{"compound": "single Ru adatom at a densely packed step edge of V(110)", "method": "transition-state theory on PBEsol", "remark": "the same calculation in r2SCAN+rVV10 missed its lab check on barriers", "downhill hop rate across the step edge, per path, 25 °C [s⁻¹]": 1.2e-14, "downhill hop rate across the step edge, per path, 100 °C [s⁻¹]": 2.2e-09, "downhill hop rate across the step edge, per path, 250 °C [s⁻¹]": 0.0022, "downhill hop rate across the step edge, per path, 400 °C [s⁻¹]": 4.5}
{"compound": "MoO₂Br₂ + PH₃ → MoO₂(PH₂)Br + HBr (gas-phase protonolysis)", "method": "r2SCAN-D4//ωB97X-D3(BJ)", "remark": "the same calculation in ωB97M-V missed its lab check on transition metals' reaction enthalpies", "molar reaction enthalpy Δ_rH at T = 298 K [kJ mol⁻¹]": 86.8}
{"compound": "MgO (magnesia)", "system": "Ni substituting for Mg, charge +1, spin 1/2, about D4h symmetry, nucleus: Ni with 6 O at 1.94 to 2.13 Å, part of the defect and with the most spin", "method": "r2SCAN on HSE06 geometries", "remark": "not checked against measurements", "⁶¹Ni quadrupole coupling constant [MHz]": -37.6}
{"compound": "N diffusion along the Rh(111)/Si-terminated 3C-SiC(111) coincidence interface", "system": "domain-matched at 4:3 surface unit cells, 30° twist, SiC carrying strains of 0.7% and 0.7%", "method": "PBEsol", "remark": "the same calculation in r2SCAN missed its lab check; an idealized interface", "diffusion barrier of interstitial N along [-101] [eV]": 1.66, "diffusion barrier of interstitial N along [1-21] [eV]": 1.66}
{"compound": "amorphous In-Ga-Zn oxide (In:Ga:Zn = 1:2:1)", "system": "O atom (bonded to 1 In, 1 Ga and 1 Zn; 3.17 Å from the defect) at an O vacancy (charge +2; the missing O was bonded to 2 Ga and 1 Zn; nearest metals Zn at 2.1 Å, Ga at 2.3 Å, Ga at 2.9 Å, Ga at 3.0 Å and Zn at 3.7 Å)", "method": "LAK on r2SCAN geometries", "remark": "such values missed their lab check; a learned potential made the glass; the sign means little, as η is near 1", "C_Q (e²qQ/h) of ¹⁷O [MHz]": -4.56}
{"compound": "AlAs(110), clean", "system": "band of the C-C stretch of CH3 bonded to C (mixed with the rock of CH3 bonded to C; the higher in wavenumber of 2 such; 2 modes per cell) at the reacting site after the step AsH2C(CH3)3(g) → AsHC(CH3)3* + H* (at two bonded surface atoms (bare Al and bare As)), lateral cell size 1.4 nm²", "method": "r2SCAN+rVV10", "remark": "the product may have lower forms", "lowest harmonic normal-mode frequency within the band [1/cm]": 1226, "max. harmonic freq. in the band [1/cm]": 1236}
{"compound": "uncoated beta-Mo₂N(001)", "system": "ordered monolayer of the thiol C6H6S (R-SH → RS* + ½ H2, R = phenyl), 2-molecule cell, 3.69 molecules/nm²", "method": "rev-vdW-DF2", "remark": "this kind of calculation missed its lab check; r2SCAN+rVV10's magnetism here may be an artefact; such tilts were far too large; a ring has leant over, and binds through its carbons", "mean chain tilt from the substrate normal [°]": 38.5}
{"compound": "amorphous HfO₂ bearing 6.7 OH groups per square nanometer", "system": "Cl atom (in AlCl2; bonded to Al) of the adsorbed product of the step O-H* + AlCl3 → O-AlCl2* + HCl, θ = 0.84 nm⁻²", "method": "r2SCAN on r2SCAN+rVV10 geometries", "remark": "one small patch, and a learned potential made the glass; the product may have lower forms", "Cl Bader charge (ground state) [e]": -0.83, "atoms-in-molecules (AIM) charge on Cl with the core vacancy present and its charge counted [e]": 0.03, "number of electrons gained by the adsorbate on core-hole formation from Bader analysis, which overestimates the charge transfer": 0.11}
{"compound": "TaN (tantalum mononitride)", "space_group": "P-62m, No. 189", "system": "Co diffusion by exchange with a vacancy, Ta-site species + V_Ta pair, chemical-potential range cut off by elemental precipitation or spontaneous vacancies, stability against other compounds not imposed", "method": "r²SCAN", "remark": "this method missed its lab check; may not be converged with the cell's size; a lower path may be missing; diffusion in real samples may be far faster", "E_a for diffusion, equilibrium c_v, Ta-rich [eV]": 6.56, "E_a for diffusion, equilibrium c_v, N-rich [eV]": 3.86}
{"compound": "diamond (carbon)", "system": "defect pair of a substitutional Al dopant and a substitutional Al dopant, charge +1, spin 1/2, about Cs symmetry, nucleus: C with 4 C at 1.53 to 1.56 Å, 2.4 Å from the atom with the most spin", "method": "HSE06", "¹³C isotropic hyperfine parameter a_iso [MHz]": 15.7, "dipolar ¹³C hyperfine coupling constant T (A∥ = a_iso + 2T) [MHz]": 4.65, "local spin population from Voronoi analysis [electrons]": 0.033, "PAW-sphere s spin population of the atom [electrons]": 0.003, "atomic p spin population ρ_p (PAW sphere) [electrons]": 0.024}
{"compound": "Ge(111) with a full monolayer of atomic H in atop positions", "system": "ordered monolayer of the alkyne C12H5F17 (Ge-H* + R-C≡CH → Ge-CH=CHR*, R = 1H,1H,2H,2H-perfluorodecyl), 2-molecule cell, 3.61 molecules/nm²", "method": "rev-vdW-DF2", "remark": "this kind of calculation missed its lab check", "z_max(molecules) − z_max(uncoated surface), excluding H atoms [Å]": 15.0}
{"compound": "α-cristobalite SiO2(101) with 4.9 single silanols per nm²", "system": "band of the Hf-O stretch of OH bonded to Hf (mixed with the motion of the slab's own bonds; the highest in wavenumber of 3 such; one mode per cell) at the reacting site before the step Hf-O-H* + InMe3 → Hf-O-InMe2* + CH4 (earlier: HfCl4 binds at O-H and loses Cl as HCl, then H2O replaces the grafted group's Cl with OH, releasing HCl (three times)), 1.6 nm² cell", "method": "r2SCAN+rVV10", "remark": "such values missed their lab check in r2SCAN+rVV10; less sure, as it couples to atoms that were held", "harmonic vibrational frequency [1/cm]": 702, "harmonic wavenumber after deuteration (H → D) [1/cm]": 677}